Calculated properties

Within EAM (force field), TaPt5 in C2/m (+1.5% biaxial strain in the (001) plane) (remark: without LO-TO splitting) is found to have a highest optical phonon frequency at Γ of 158 1/cm.

Au2POF5 in Imm2 (using the Ag2POF5 cell parameters) was studied in DFT-r2SCAN (remark: without LO-TO splitting), where its highest optical phonon frequency at Γ equals 830 1/cm.